[CoCl3(H2O)3]⁻ dissolved in water, distorted octahedral, quartet by B3LYP-D4/C-PCM with no outer waters -> internuclear distance of the Co–Cl bond 2.420 Å, r(Co–O_water) 2.238 Å